Relaxed structures from a DFT study of the reaction Si3H8(g) → SiH(SiH3)2* + H* (dissociative adsorption; SiH(SiH3)2 goes to the Ge atom and H to the Sn atom) at the two atoms of one dimer (bare Ge and bare Sn) on otherwise H-covered Ge(001)-2×1

They can include metastable forms and reference structures, such as a clean host or a free molecule. Learned potentials proposed many of the starting structures, and made any amorphous part.

A slab (Ge111H54Si3Sn), relaxed in r2SCAN+rVV10 with the first 64 atoms held:
169
Lattice="16.001 0 0 0 16.001 0 0 0 27.5" pbc="T T F"
H 2 0.829 6
H 6 0.829 6
H 10.001 0.829 6
H 14.001 0.829 6
H 2 3.171 6
H 6 3.171 6
H 10.001 3.171 6
H 14.001 3.171 6
H 2 4.829 6
H 6 4.829 6
H 10.001 4.829 6
H 14.001 4.829 6
H 2 7.171 6
H 6 7.171 6
H 10.001 7.171 6
H 14.001 7.171 6
H 2 8.83 6
H 6 8.83 6
H 10.001 8.83 6
H 14.001 8.83 6
H 2 11.172 6
H 6 11.172 6
H 10.001 11.172 6
H 14.001 11.172 6
H 2 12.83 6
H 6 12.83 6
H 10.001 12.83 6
H 14.001 12.83 6
H 2 15.172 6
H 6 15.172 6
H 10.001 15.172 6
H 14.001 15.172 6
Ge 2 2 7
Ge 6 2 7
Ge 10.001 2 7
Ge 14.001 2 7
Ge 2 6 7
Ge 6 6 7
Ge 10.001 6 7
Ge 14.001 6 7
Ge 2 10.001 7
Ge 6 10.001 7
Ge 10.001 10.001 7
Ge 14.001 10.001 7
Ge 2 14.001 7
Ge 6 14.001 7
Ge 10.001 14.001 7
Ge 14.001 14.001 7
Ge 0 2 8.414
Ge 4 2 8.414
Ge 8.001 2 8.414
Ge 12.001 2 8.414
Ge 0 6 8.414
Ge 4 6 8.414
Ge 8.001 6 8.414
Ge 12.001 6 8.414
Ge 0 10.001 8.414
Ge 4 10.001 8.414
Ge 8.001 10.001 8.414
Ge 12.001 10.001 8.414
Ge 0 14.001 8.414
Ge 4 14.001 8.414
Ge 8.001 14.001 8.414
Ge 12.001 14.001 8.414
Ge 4.033 0 9.823
Ge 7.967 0 9.82
Ge 12.033 0 9.818
Ge 15.97 0 9.816
Ge 4.029 4 9.821
Ge 7.974 4.003 9.827
Ge 12.028 4.003 9.827
Ge 15.967 3.999 9.819
Ge 4.031 8 9.822
Ge 7.976 8.001 9.826
Ge 12.039 8 9.824
Ge 15.965 8.001 9.823
Ge 4.029 12.001 9.821
Ge 7.975 11.998 9.828
Ge 12.028 11.997 9.827
Ge 15.967 12.002 9.818
Ge 1.999 0 11.144
Ge 9.999 0 11.139
Ge 1.997 3.999 11.145
Ge 1.999 8.001 11.146
Ge 1.997 12.003 11.144
Ge 9.999 4.012 11.171
Ge 10.008 8 11.154
Ge 9.999 11.988 11.171
Ge 6.001 0 11.322
Ge 14.005 0 11.309
Ge 5.999 3.994 11.316
Ge 14.002 4.002 11.316
Ge 6.002 8.001 11.318
Ge 14.004 8 11.328
Ge 5.999 12.007 11.315
Ge 14.003 11.999 11.316
Ge 1.996 1.999 12.507
Ge 10.003 1.994 12.508
Ge 1.995 5.999 12.507
Ge 1.995 10.003 12.507
Ge 1.996 14.003 12.507
Ge 10.004 14.006 12.507
Ge 10.046 6.024 12.55
Ge 10.046 9.976 12.551
Ge 6.002 2 12.786
Ge 13.998 1.995 12.767
Ge 5.989 5.997 12.774
Ge 13.984 5.992 12.783
Ge 5.989 10.004 12.774
Ge 13.985 10.009 12.782
Ge 6.002 14.001 12.785
Ge 13.999 14.006 12.767
Ge 0.11 1.997 14.062
Ge 3.878 1.996 14.066
Ge 8.124 1.996 14.072
Ge 11.889 1.987 14.06
Ge 0.107 5.999 14.057
Ge 3.874 5.991 14.071
Ge 8.099 5.974 14.078
Ge 11.916 6.07 14.138
Ge 11.918 9.931 14.138
Ge 0.107 10.003 14.056
Ge 3.874 10.01 14.07
Ge 8.099 10.027 14.079
Ge 0.11 14.005 14.061
Ge 3.878 14.005 14.066
Ge 8.125 14.005 14.07
Ge 11.89 14.014 14.059
Ge 8.975 8 15.141
Ge 0.746 0 15.327
Ge 3.241 0 15.33
Ge 8.763 -0.001 15.337
Ge 11.259 0 15.328
Ge 0.733 4 15.32
Ge 3.224 3.99 15.326
Ge 8.808 3.986 15.325
Ge 11.303 4.003 15.295
Ge 0.738 8.001 15.32
Ge 3.235 8.001 15.313
Ge 0.734 12.002 15.32
Ge 3.225 12.012 15.326
Ge 8.809 12.015 15.323
Ge 11.303 11.999 15.293
Sn 11.595 8.001 16.003
H 5.771 5.715 16.476
H 5.774 10.286 16.473
H 0.211 -0.001 16.769
H 3.778 0.001 16.772
H 11.796 0 16.77
H 0.204 3.998 16.765
H 3.744 3.974 16.776
H 8.269 3.997 16.767
H 11.795 3.963 16.754
H 0.217 8 16.768
H 3.779 8.003 16.758
H 0.204 12.002 16.765
H 3.745 12.029 16.775
H 8.271 12.005 16.766
H 11.795 12.041 16.753
H 8.226 15.997 16.779
H 8.123 7.999 16.867
Si 5.948 6.015 17.918
Si 5.951 9.988 17.916
Si 7.179 8.001 18.084
H 6.67 4.903 18.582
H 4.625 6.203 18.562
H 4.627 9.803 18.56
H 6.674 11.1 18.578
H 8.119 8.001 19.236

A slab (Ge111H54Si3Sn), relaxed in r2SCAN+rVV10 with the first 64 atoms held:
169
Lattice="16.001 0 0 0 16.001 0 0 0 27.5" pbc="T T F"
H 2 0.829 6
H 6 0.829 6
H 10.001 0.829 6
H 14.001 0.829 6
H 2 3.171 6
H 6 3.171 6
H 10.001 3.171 6
H 14.001 3.171 6
H 2 4.829 6
H 6 4.829 6
H 10.001 4.829 6
H 14.001 4.829 6
H 2 7.171 6
H 6 7.171 6
H 10.001 7.171 6
H 14.001 7.171 6
H 2 8.83 6
H 6 8.83 6
H 10.001 8.83 6
H 14.001 8.83 6
H 2 11.172 6
H 6 11.172 6
H 10.001 11.172 6
H 14.001 11.172 6
H 2 12.83 6
H 6 12.83 6
H 10.001 12.83 6
H 14.001 12.83 6
H 2 15.172 6
H 6 15.172 6
H 10.001 15.172 6
H 14.001 15.172 6
Ge 2 2 7
Ge 6 2 7
Ge 10.001 2 7
Ge 14.001 2 7
Ge 2 6 7
Ge 6 6 7
Ge 10.001 6 7
Ge 14.001 6 7
Ge 2 10.001 7
Ge 6 10.001 7
Ge 10.001 10.001 7
Ge 14.001 10.001 7
Ge 2 14.001 7
Ge 6 14.001 7
Ge 10.001 14.001 7
Ge 14.001 14.001 7
Ge 0 2 8.414
Ge 4 2 8.414
Ge 8.001 2 8.414
Ge 12.001 2 8.414
Ge 0 6 8.414
Ge 4 6 8.414
Ge 8.001 6 8.414
Ge 12.001 6 8.414
Ge 0 10.001 8.414
Ge 4 10.001 8.414
Ge 8.001 10.001 8.414
Ge 12.001 10.001 8.414
Ge 0 14.001 8.414
Ge 4 14.001 8.414
Ge 8.001 14.001 8.414
Ge 12.001 14.001 8.414
Ge 4.032 0 9.822
Ge 7.967 0 9.82
Ge 12.033 0 9.818
Ge 15.97 0 9.816
Ge 4.029 4 9.821
Ge 7.975 4.003 9.828
Ge 12.028 4.003 9.827
Ge 15.967 3.999 9.819
Ge 4.03 8 9.822
Ge 7.976 8.001 9.826
Ge 12.039 8 9.824
Ge 15.965 8 9.823
Ge 4.029 12.001 9.821
Ge 7.975 11.998 9.827
Ge 12.028 11.998 9.827
Ge 15.967 12.002 9.818
Ge 1.998 0.001 11.143
Ge 9.999 0 11.139
Ge 1.997 4 11.145
Ge 1.999 8 11.147
Ge 1.997 12.003 11.144
Ge 10 4.013 11.172
Ge 10.008 8 11.155
Ge 10 11.987 11.171
Ge 6.001 0 11.322
Ge 14.004 0 11.309
Ge 5.999 3.994 11.315
Ge 14.002 4.002 11.316
Ge 6.002 8.001 11.318
Ge 14.004 8 11.329
Ge 5.999 12.006 11.315
Ge 14.003 11.999 11.316
Ge 1.995 1.999 12.506
Ge 10.003 1.994 12.508
Ge 1.996 5.999 12.51
Ge 1.994 10.003 12.506
Ge 1.995 14.003 12.506
Ge 10.003 14.006 12.507
Ge 10.046 6.025 12.551
Ge 10.046 9.976 12.551
Ge 6.001 2 12.785
Ge 13.997 1.995 12.767
Ge 5.989 5.997 12.774
Ge 13.984 5.992 12.783
Ge 5.988 10.005 12.774
Ge 13.984 10.009 12.782
Ge 6.001 14.001 12.785
Ge 13.998 14.006 12.767
Ge 0.109 1.997 14.061
Ge 3.877 1.997 14.066
Ge 8.123 1.996 14.071
Ge 11.888 1.988 14.061
Ge 0.107 6 14.058
Ge 3.876 5.992 14.073
Ge 8.098 5.973 14.078
Ge 11.916 6.07 14.139
Ge 11.916 9.931 14.138
Ge 0.106 10.003 14.056
Ge 3.873 10.011 14.069
Ge 8.098 10.026 14.078
Ge 0.109 14.005 14.061
Ge 3.877 14.005 14.065
Ge 8.124 14.004 14.069
Ge 11.888 14.013 14.059
Ge 8.97 8 15.145
Ge 0.745 0.001 15.326
Ge 3.24 0 15.329
Ge 8.762 -0.002 15.336
Ge 11.258 -0.001 15.327
Ge 0.732 3.999 15.321
Ge 3.223 3.989 15.327
Ge 8.806 3.986 15.325
Ge 11.301 4.003 15.295
Ge 0.738 8.002 15.321
Ge 3.235 8.003 15.314
Ge 0.732 12.003 15.319
Ge 3.223 12.013 15.325
Ge 8.807 12.014 15.323
Ge 11.301 11.998 15.294
Sn 11.592 8.001 16.004
H 5.761 5.73 16.476
H 5.78 10.3 16.458
H 0.21 0.001 16.768
H 3.777 0.001 16.771
H 0.204 3.996 16.766
H 3.742 3.969 16.778
H 8.263 3.998 16.765
H 11.793 3.963 16.755
H 0.216 8.002 16.769
H 3.78 8.01 16.758
H 0.203 12.003 16.764
H 3.743 12.031 16.775
H 8.269 12.004 16.766
H 11.791 12.04 16.754
H 8.224 15.996 16.778
H 11.794 15.999 16.769
H 8.133 8.009 16.878
Si 5.943 6.029 17.918
Si 5.948 10.004 17.902
Si 7.173 8.017 18.084
H 4.62 9.821 18.539
H 6.669 4.918 18.578
H 4.623 6.214 18.568
H 6.667 11.118 18.567
H 8.101 8.02 19.246

A slab (Ge111H54Si3Sn), relaxed in r2SCAN+rVV10 with the first 64 atoms held:
169
Lattice="16.001 0 0 0 16.001 0 0 0 27.5" pbc="T T F"
H 2 0.829 6
H 6 0.829 6
H 10.001 0.829 6
H 14.001 0.829 6
H 2 3.171 6
H 6 3.171 6
H 10.001 3.171 6
H 14.001 3.171 6
H 2 4.829 6
H 6 4.829 6
H 10.001 4.829 6
H 14.001 4.829 6
H 2 7.171 6
H 6 7.171 6
H 10.001 7.171 6
H 14.001 7.171 6
H 2 8.83 6
H 6 8.83 6
H 10.001 8.83 6
H 14.001 8.83 6
H 2 11.172 6
H 6 11.172 6
H 10.001 11.172 6
H 14.001 11.172 6
H 2 12.83 6
H 6 12.83 6
H 10.001 12.83 6
H 14.001 12.83 6
H 2 15.172 6
H 6 15.172 6
H 10.001 15.172 6
H 14.001 15.172 6
Ge 2 2 7
Ge 6 2 7
Ge 10.001 2 7
Ge 14.001 2 7
Ge 2 6 7
Ge 6 6 7
Ge 10.001 6 7
Ge 14.001 6 7
Ge 2 10.001 7
Ge 6 10.001 7
Ge 10.001 10.001 7
Ge 14.001 10.001 7
Ge 2 14.001 7
Ge 6 14.001 7
Ge 10.001 14.001 7
Ge 14.001 14.001 7
Ge 0 2 8.414
Ge 4 2 8.414
Ge 8.001 2 8.414
Ge 12.001 2 8.414
Ge 0 6 8.414
Ge 4 6 8.414
Ge 8.001 6 8.414
Ge 12.001 6 8.414
Ge 0 10.001 8.414
Ge 4 10.001 8.414
Ge 8.001 10.001 8.414
Ge 12.001 10.001 8.414
Ge 0 14.001 8.414
Ge 4 14.001 8.414
Ge 8.001 14.001 8.414
Ge 12.001 14.001 8.414
Ge 4.031 0 9.822
Ge 7.968 0 9.82
Ge 12.035 0 9.82
Ge 15.971 0 9.82
Ge 4.026 3.998 9.818
Ge 7.973 4.002 9.826
Ge 12.031 4.001 9.824
Ge 15.967 4 9.821
Ge 4.027 8.001 9.82
Ge 7.976 8.001 9.824
Ge 12.04 8.001 9.824
Ge 15.963 8.001 9.825
Ge 4.026 12.002 9.82
Ge 7.973 11.998 9.827
Ge 12.03 11.999 9.826
Ge 15.967 12.001 9.822
Ge 1.999 0 11.149
Ge 10 0.002 11.139
Ge 1.997 4 11.148
Ge 1.997 8.001 11.148
Ge 1.997 12 11.149
Ge 10.002 4.007 11.162
Ge 10.008 8.003 11.152
Ge 10.001 11.991 11.166
Ge 6 0.001 11.318
Ge 14.005 0 11.316
Ge 5.995 3.991 11.309
Ge 14.002 4.002 11.32
Ge 6 8.002 11.31
Ge 14.002 8.001 11.335
Ge 5.996 12.008 11.312
Ge 14.001 11.997 11.322
Ge 1.998 2 12.511
Ge 10.002 1.996 12.51
Ge 1.996 6.001 12.511
Ge 10.049 6.017 12.532
Ge 1.997 10 12.514
Ge 10.044 9.983 12.545
Ge 1.998 14 12.512
Ge 10.005 14.007 12.504
Ge 6 2 12.783
Ge 14 1.998 12.776
Ge 5.978 5.996 12.757
Ge 13.983 5.992 12.79
Ge 5.981 10.005 12.766
Ge 13.981 10.008 12.795
Ge 5.998 14.003 12.78
Ge 14 14.003 12.776
Ge 8.096 5.957 14.033
Ge 0.115 2 14.07
Ge 3.881 1.999 14.07
Ge 8.12 1.999 14.071
Ge 11.885 1.99 14.066
Ge 0.11 5.999 14.064
Ge 3.876 5.998 14.072
Ge 11.903 6.061 14.136
Ge 11.901 9.937 14.146
Ge 0.11 10.002 14.066
Ge 3.878 10.001 14.077
Ge 8.093 10.035 14.06
Ge 0.115 14.001 14.07
Ge 3.881 14.002 14.07
Ge 8.12 14.008 14.059
Ge 11.885 14.013 14.063
Ge 8.924 7.988 15.119
Ge 0.751 0 15.331
Ge 3.246 0 15.332
Ge 8.757 -0.001 15.332
Ge 11.252 0 15.329
Ge 0.749 4.002 15.329
Ge 3.244 3.997 15.332
Ge 8.787 3.994 15.327
Ge 11.283 4.002 15.303
Ge 0.739 7.999 15.329
Ge 3.238 7.998 15.332
Ge 0.749 11.999 15.331
Ge 3.245 12.004 15.334
Ge 8.785 12.022 15.324
Ge 11.283 12.004 15.304
Sn 11.556 7.992 15.992
H 7.664 7.756 16.61
H 0.218 -0.001 16.774
H 3.783 0.001 16.774
H 11.785 -0.001 16.772
H 0.217 4.001 16.773
H 3.784 4.002 16.774
H 8.228 4.028 16.762
H 11.779 3.972 16.761
H 0.202 7.996 16.773
H 3.777 7.996 16.776
H 0.217 12 16.775
H 3.784 12.003 16.776
H 8.219 12.028 16.758
H 11.781 12.049 16.761
H 8.216 15.995 16.773
H 6.365 9.737 17.046
Si 7.193 8.708 17.722
H 9.945 10.246 17.986
H 6.34 7.827 18.56
H 9.902 6.34 18.668
Si 9.098 9.41 18.873
Si 10.153 7.452 19.619
H 11.613 7.642 19.795
H 8.652 10.236 20.029
H 9.543 7.09 20.927
